Computed values

compound  space group  system  functional  dNN(Mn–O) at q = +2 [angstrom]  manganese displacement from the lattice site in the +2 charge state [angstrom]  dNN(Mn–O) at q = +1 [angstrom]  manganese displacement from the lattice site in the +1 charge state [angstrom]  dNN(Mn–O) at q = 0 [angstrom]  manganese displacement from the lattice site in the 0 charge state [angstrom]
bixbyite diindium trioxide  Ia-3  Mn dopant on an In site, at the 24d position, 6 × O at ⟨d⟩ = 2.19 Å  r²SCAN  1.85  0.03  1.93  0.04  1.93  0.09